Computed values

crystal	system	theory	remark	result
AlI3 adsorbed on the clean Cu(111) surface	not dissociated, surface concentration 1.14E14 cm-2	vdW-DF2	partly dissociated, with a bond stretched by over 18%	shortest bond from adsorbate Al to surface Cu 2.62 angstrom
Al(CH3) adsorbed on the Al-terminated θ-CuAl2(001) surface	-	rev-vdW-DF2	-	shortest Al–Cu bond length between adsorbate and surface 2.49 angstrom; shortest adsorbate-surface Al-Al bond length 2.66 angstrom; Al–C bond length in the adsorbate 1.98 angstrom; C–H bond length in the adsorbate 1.10 angstrom